Simulation summary

compound & symmetry & case & theory & remark & result \\
\hline
Zr3Si5C8 & No. 156 & As on the C site (site 5 of 8), 1 in 24 & PBEsol & - & cell spin magnetic moment 0.948 μB; largest single-site spin moment (m_max) 0.108 μB \\
ordered Mg0.25Zn0.75O & No. 139 & neutral Mg monovacancy, 40-atom cell & TM & doubtful & cell spin magnetic moment 0.257 μB; largest single-site spin moment (m_max) 0.024 μB \\
ScSbO4 & I41md & Sn substituting for Sb, 1 in 4 & AM05 & doubtful: the moment doesn't fit the electron count, so bands are partly filled on this k-mesh & cell spin magnetic moment 0.574 μB; largest single-site spin moment (m_max) 0.108 μB \\
quadruple perovskite Mn4Cu3CaO12 & - & Re on the Mn site, 1 in 8 & r2SCAN & doubtful: the run may have ended in a false, metastable or unconverged electronic or spin state & cell spin magnetic moment 25.9 μB \\
Mo2Cu3O9 & No. 2 & W on the Mo site (site 2 of 2), 1 in 4 & EV93 & doubtful: the moment doesn't fit the electron count, so bands are partly filled on this k-mesh & cell spin magnetic moment 3.636 μB; largest single-site spin moment (m_max) 0.566 μB \\
β-plutonium(III) oxide & - & neutral O monovacancy (4-fold site), 30-atom cell & HSE06 & - & cell spin magnetic moment 62 μB; largest single-site spin moment (m_max) 4.428 μB \\
LiNbO3-type zinc metatitanate & No. 161 & In on the Zn site, 1 in 8 & PBEsol & - & cell spin magnetic moment 0.994 μB; largest single-site spin moment (m_max) 0.108 μB \\
Al5Ga2Sb7 & No. 160 & Pb on the Al site (site 3 of 5), 6.67% Pb & PBEsol & doubtful & cell spin magnetic moment 0.364 μB; largest single-site spin moment (m_max) 0.035 μB \\